Compound & Space group & Functional & Remark & Highest-frequency Γ mode without LO–TO splitting [cm⁻¹] \\
\hline
L12 titanium trialuminide & - & PET-OMAD-S (machine-learned potential) & without LO-TO splitting & 337 \\
Al$_{2}$TaC$_{3}$ & P$\bar{3}$m1 & BEEF-vdW & without LO-TO splitting & 658 \\